Computed values

Within RPBE//r2SCAN+rVV10, the reaction Zr* + 4 F* + 2 NMe3(g) → Zr vacancy + ZrF4(NMe3)2(g) at a top Zr atom (originally bonded to 6 F; already out on the surface, 6.4 Å from its lattice site) on fluorinated m-ZrO2(-111), F areal density 18.0 × 10¹⁴ cm⁻² (reconstructed surface, 1.33 nm² cell) (remark: not checked against measurements; the surface has many rebuilt forms, and lower ones may exist; the surface is metastable, as it has a lower form) is found to have an overall reaction energy, normalised to the number of atoms removed of 0.10 eV.
Within r2SCAN+rVV10, the reaction Sn* + 4 F* + 4 Si(CH3)3(OCH3)(g) → Sn vacancy + Sn(OCH3)4(g) + 4 SiF(CH3)3(g) at a top Sn atom (originally bonded to 6 F) on SnF4 (001) (1.65 nm^2 surface supercell) (remark: this method missed its lab check on which materials etch) is found to have an overall reaction energy, normalised to the number of atoms removed of 3.64 eV.
Within HSE06-D3(BJ)//r2SCAN+rVV10, the reaction Al* + 3 F* + 3 CF3COOH(g) → Al vacancy + Al(CF3COO)3(g) + 3 HF(g) at a top Al atom (originally bonded to 3 O and 3 F) on fluorine-passivated α-Al2O3(0001) with 15.3 fluorine atoms per nm² (1.37 nm^2 surface supercell) (remark: r2SCAN+rVV10 missed its lab check on which materials etch) is found to have an overall reaction energy, normalised to the number of atoms removed of 4.56 eV.
The etch reaction YF3(s) + 2 HBr(g) → YFBr2(g) + 2 HF(g) of YF3 bulk phase in Pnma was studied in ωB97M-V//r2SCAN+rVV10 (remark: only r2SCAN+rVV10 has a lab check's verdict), where its overall reaction energy, normalised to the number of atoms removed equals 4.76 eV.
Within r2SCAN+rVV10, the reaction Zn* + 2 F* + CH3CN(g) → Zn vacancy + ZnF2(CH3CN)(g) at a top Zn atom (originally bonded to 5 F) on ZnF2(110) (1.65 nm² cell) (remark: not checked against measurements) is found to have an overall reaction energy, normalised to the number of atoms removed of 3.34 eV.
The reaction Zr* + 4 F* + 3 H(Me2amd)(g) → Zr vacancy + ZrF(Me2amd)3(g) + 3 HF(g) (Me2amd = N,N'-dimethylacetamidinate) at a top Zr atom (originally bonded to 6 F) on (-111)-oriented β-ZrF4 surface (1.80 nm^2 surface supercell) was studied in ωB97M-V//r2SCAN+rVV10 (remark: r2SCAN+rVV10 missed its lab check on which materials etch), where its overall reaction energy, normalised to the number of atoms removed equals 4.04 eV.
The reaction Pb* + 2 F* + 2 HI(g) → Pb vacancy + PbI2(g) + 2 HF(g) at a top Pb atom (originally bonded to 7 F) on (111)-oriented β-PbF2 surface (1.35 nm^2 surface supercell) was studied in ωB97M-V//r2SCAN+rVV10 (remark: r2SCAN+rVV10 missed its lab check on which materials etch; may include a rearrangement of the surface; the vacancy's form may be peculiar to r2SCAN+rVV10), where its overall reaction energy, normalised to the number of atoms removed equals 1.54 eV.
The etch reaction 1/2 Y2O3(s) + 3 HCl(g) + DME(g) → YCl3(DME)(g) + 1.5 H2O(g) (DME = 1,2-dimethoxyethane) of Y2O3 bulk phase in Ia-3 was studied in RPBE//r2SCAN+rVV10 (remark: only r2SCAN+rVV10 has a lab check's verdict), where its overall reaction energy, normalised to the number of atoms removed equals -1.11 eV.
Within ωB97M-V//r2SCAN+rVV10, the reaction Ga* + 3 F* + 3 HBr(g) → Ga vacancy + GaBr3(g) + 3 HF(g) at a top Ga atom (originally bonded to 5 F) on GaF3(01-12) at its fivefold site (2.01 nm^2 surface supercell) (remark: r2SCAN+rVV10 missed its lab check on which materials etch) is found to have an overall reaction energy, normalised to the number of atoms removed of 2.96 eV.
The etch reaction LaCl3(s) + 2 PF3(g) → LaCl3(PF3)2(g) of LaCl3 bulk phase in P63/m was studied in rev-vdW-DF2//r2SCAN+rVV10 (remark: only r2SCAN+rVV10 has a lab check's verdict), where its overall reaction energy, normalised to the number of atoms removed equals 2.55 eV.
The reaction Mg* + 2 F* + CH3SH(g) → Mg vacancy + MgF(SCH3)(g) + HF(g) at a top Mg atom (originally bonded to 5 F) on MgF2 (110) (1.58 nm^2 surface supercell) was studied in ωB97M-V//r2SCAN+rVV10 (remark: r2SCAN+rVV10 missed its lab check on which materials etch), where its overall reaction energy, normalised to the number of atoms removed equals 6.65 eV.
Within rev-vdW-DF2//r2SCAN+rVV10, the reaction Al* + 3 F* + 3 Htfac(g) → Al vacancy + Al(tfac)3(g) + 3 HF(g) (tfac = trifluoroacetylacetonate) at a top Al atom (originally bonded to 5 F) on 5-coordinate surface site on α-AlF3(01-12) (1.92 nm^2 surface supercell) (remark: r2SCAN+rVV10 missed its lab check on which materials etch) is found to have an overall reaction energy, normalised to the number of atoms removed of 3.73 eV.
The reaction In* + 3 F* + iPrOH(g) → In vacancy + InF2(OiPr)(g) + HF(g) at a top In atom (originally bonded to 3 O and 3 F) on F-covered bixbyite In2O3(111) with 3.4 F atoms per nm² (1.78 nm^2 surface supercell) was studied in HSE06-D3(BJ)//r2SCAN+rVV10 (remark: r2SCAN+rVV10 missed its lab check on which materials etch), where its overall reaction energy, normalised to the number of atoms removed equals 6.32 eV.
The etch reaction NiF2(s) + 2 H2(g) → NiH2(g) + 2 HF(g) of NiF2 bulk phase in P42/mnm was studied in ωB97M-V//r2SCAN+rVV10 (remark: only r2SCAN+rVV10 has a lab check's verdict; another spin state is close in energy), where its overall reaction energy, normalised to the number of atoms removed equals 5.23 eV.
The etch reaction W(s) + 2 CO(g) → W(CO)2(g) of bulk W crystal in Im-3m was studied in r2SCAN+rVV10 (remark: not checked against measurements), where its overall reaction energy, normalised to the number of atoms removed equals 4.47 eV.
The etch reaction CdF2(s) + NH3(g) → CdF2(NH3)(g) of CdF2 bulk phase in Fm-3m was studied in RPBE//r2SCAN+rVV10 (remark: only r2SCAN+rVV10 has a lab check's verdict), where its overall reaction energy, normalised to the number of atoms removed equals 0.96 eV.
Within HSE06-D3(BJ)//r2SCAN+rVV10, the etch reaction FeCl2(s) + Hhfac(g) → FeCl(hfac)(g) + HCl(g) of FeCl2 bulk phase in C2/m (remark: only r2SCAN+rVV10 has a lab check's verdict) is found to have an overall reaction energy, normalised to the number of atoms removed of 1.99 eV.
The reaction Co* + 2 Cl* + THF(g) → CoCl2(THF)(g) at the added Co atom (originally bonded to 4 Cl) on CoCl2(10-14) with one added CoCl2 unit (1.49 nm² cell) was studied in HSE06-D3(BJ)//r2SCAN+rVV10 (remark: not checked against measurements), where its overall reaction energy, normalised to the number of atoms removed equals 0.43 eV.
Within r2SCAN+rVV10, the reaction Ca* + 2 F* + pyridine(g) → Ca vacancy + CaF2(py)(g) (py = pyridine) at a top Ca atom (originally bonded to 7 F) on CaF2 (111) (1.52 nm^2 surface supercell) (remark: not checked against measurements) is found to have an overall reaction energy, normalised to the number of atoms removed of 5.46 eV.
The reaction Zn* + 2 Cl* + SMe2(g) → Zn vacancy + ZnCl2(SMe2)(g) at a top Zn atom (originally bonded to 4 Cl) on δ-phase ZnCl2(100) (1.82 nm^2 surface supercell) was studied in rev-vdW-DF2//r2SCAN+rVV10 (remark: not checked against measurements), where its overall reaction energy, normalised to the number of atoms removed equals 1.49 eV.
The reaction Mn* + 2 Cl* + HBr(g) → Mn vacancy + MnClBr(g) + HCl(g) at a top Mn atom (originally bonded to 5 Cl) on MnCl2 (10-14) (1.58 nm^2 surface supercell) was studied in rev-vdW-DF2//r2SCAN+rVV10 (remark: r2SCAN+rVV10 missed its lab check on which materials etch), where its overall reaction energy, normalised to the number of atoms removed equals 2.22 eV.
The reaction Sc* + 3 F* + 3 Hdmae(g) → Sc vacancy + Sc(dmae)3(g) + 3 HF(g) (dmae = 2-dimethylaminoethoxide) at a top Sc atom (originally bonded to 5 F) on ScF3(100) at its fivefold site (1.62 nm^2 surface supercell) was studied in r2SCAN+rVV10 (remark: this method missed its lab check on which materials etch; includes a rearrangement of the surface; the vacancy's form may be peculiar to r2SCAN+rVV10), where its overall reaction energy, normalised to the number of atoms removed equals 5.28 eV.
Within rev-vdW-DF2//r2SCAN+rVV10, the reaction Hf* + 4 Cl* + 4 NH3(g) → Hf vacancy + Hf(NH2)4(g) + 4 HCl(g) at a top Hf atom (originally bonded to 4 O and 3 Cl) on Cl-covered monoclinic HfO2(-111), 9.2 Cl atoms/nm² (1.31 nm^2 surface supercell) (remark: r2SCAN+rVV10 missed its lab check on which materials etch; includes the strain of a crowded layer; may include a rearrangement of the surface) is found to have an overall reaction energy, normalised to the number of atoms removed of 4.82 eV.
The etch reaction MgCl2(s) + 2 Hdmae(g) → Mg(dmae)2(g) + 2 HCl(g) (dmae = 2-dimethylaminoethoxide) of bulk MgCl2 in R-3m was studied in rev-vdW-DF2//r2SCAN+rVV10 (remark: only r2SCAN+rVV10 has a lab check's verdict), where its overall reaction energy, normalised to the number of atoms removed equals 2.67 eV.